{"formula": "HgBr2", "sg": "C2/m", "xc": "r2SCAN+rVV10", "formation energy [eV/atom]": -0.54, "experiment": "HgBr2 (Cmc21): formation enthalpy = -171 kJ/mol, or -0.591 eV/atom (298 K)"}
{"formula": "ReFeLaO6", "sg": "C2/c, #15", "xc": "DFT-r2SCAN", "formation energy [eV/atom]": -2.27}
{"formula": "AlKRb2As2", "sg": "Ibam, #72", "xc": "r2SCAN+rVV10", "formation energy [eV/atom]": -0.67}
{"formula": "VCa2O4", "sg": "Pnma, #62", "xc": "r2SCAN+U", "formation energy [eV/atom]": -3.04}
{"formula": "Pb3Sr", "sg": "Pm-3m, #221", "xc": "r2SCAN+rVV10", "formation energy [eV/atom]": -0.46}
{"formula": "In4PtBa", "sg": "Cmcm, #63", "xc": "DFT-r2SCAN", "formation energy [eV/atom]": -0.62}
{"formula": "AgHS", "sg": "P4_1, #76", "xc": "r2SCANh", "formation energy [eV/atom]": -0.17}
{"formula": "CsLuCd2Te4", "sg": "P3m1", "xc": "DFT-r2SCAN", "formation energy [eV/atom]": -1.06}
{"formula": "V5OF8", "sg": "Immm, #71", "xc": "r2SCAN+U", "formation energy [eV/atom]": -2.81}
{"formula": "ScPt2Al", "sg": "Fm-3m", "xc": "DFT-r2SCAN", "formation energy [eV/atom]": -1.18}
{"formula": "PbLiBO3", "sg": "P3, #143", "xc": "DFT-r2SCAN", "formation energy [eV/atom]": -2.08}
{"formula": "TaHfLi2O4", "sg": "I-4m2, #119", "xc": "DFT-r2SCAN", "formation energy [eV/atom]": -2.54}
{"formula": "Ti3VGa4", "sg": "P4/mmm", "xc": "DFT-PBE", "formation energy [eV/atom]": -0.40}
{"formula": "TiTc2O6", "sg": "C2/m", "xc": "DFT-r2SCAN", "formation energy [eV/atom]": -2.19}
{"formula": "NiAl3", "sg": "Cmcm", "xc": "DFT-r2SCAN", "formation energy [eV/atom]": -0.36, "experiment": "NiAl3 (orthorhombic, Pnma): formation enthalpy = -36 kcal/mol (298 K)"}
{"formula": "Cs2NaGaBr6", "sg": "Fm-3m", "xc": "r2SCAN+rVV10", "formation energy [eV/atom]": -1.58}
{"formula": "Ru4PrSi2", "sg": "Cmmm, #65", "case": "spin-paired calculation", "xc": "DFT-PBE", "formation energy [eV/atom]": -0.53}
{"formula": "ordered Rb0.5Na1.5PtC2", "sg": "P-3m1, #164", "xc": "r2SCAN+rVV10", "formation energy [eV/atom]": -0.04}
{"formula": "ZnLi2O2", "sg": "P222, #16", "xc": "DFT-r2SCAN", "formation energy [eV/atom]": -1.74}
{"formula": "AuK2RbSi4", "sg": "P-4m2, #115", "xc": "r2SCAN+rVV10", "formation energy [eV/atom]": -0.13}
{"formula": "TeS2", "sg": "Pbca", "xc": "r2SCAN+D4", "formation energy [eV/atom]": 0.16}
{"formula": "Cs2PtAu2(CN)4", "sg": "P-1", "xc": "r2SCANh", "formation energy [eV/atom]": -0.08}
{"formula": "double perovskite LuLiCs2Cl6", "xc": "r2SCAN0", "formation energy [eV/atom]": -2.48}
{"formula": "BaPd2P2", "sg": "P4/mmm", "xc": "r2SCAN+rVV10", "formation energy [eV/atom]": -0.90}
{"formula": "AuHf2", "sg": "I4/mmm, #139", "xc": "DFT-r2SCAN", "formation energy [eV/atom]": -0.46}
{"formula": "TlBr", "sg": "R-3", "xc": "r2SCAN+rVV10", "formation energy [eV/atom]": -0.91, "experiment": "TlBr (Pm-3m): formation enthalpy = -173.2 kJ/mol (298.15 K)"}
{"formula": "Al6CoLa2", "sg": "Fm-3m, #225", "xc": "DFT-PBE", "formation energy [eV/atom]": -0.45}
{"formula": "Pb2SnF6", "sg": "P31m", "xc": "DFT-r2SCAN", "formation energy [eV/atom]": -2.46}
{"formula": "KAg2PO4", "sg": "I-42m", "xc": "r2SCAN+rVV10", "formation energy [eV/atom]": -1.66}
{"formula": "AlLi5O4", "sg": "Pmmn, #59", "xc": "DFT-r2SCAN", "formation energy [eV/atom]": -2.39}
{"formula": "RhTi6Ge", "sg": "F4_132, #210", "xc": "DFT-PBEsol", "formation energy [eV/atom]": -0.49}
{"formula": "Cr3F7", "sg": "P-1, #2", "xc": "r2SCAN+U", "formation energy [eV/atom]": -2.79}